Computed values

Task: estimate the rev-vdW-DF2 result for the band of the Si-O stretch of O bonded to Ge and Si (mixed with the Ge-O stretch of O bonded to Ge and Si; one mode per cell) at the reacting site after the step Ge-O-H* + Hf(NMe2)4 → Ge-O-Hf(NMe2)3* + HNMe2 (earlier: GeCl4 binds at O-H and loses Cl as HCl, then H2O replaces the grafted group's Cl with OH, releasing HCl (three times)) on α-cristobalite SiO2(101) with 4.9 single silanols per nm² (1.6 nm² cell) (remark: not checked against measurements; the product may have lower forms).
Answer: surface-normal component of the infrared intensity per cell 220 km/mol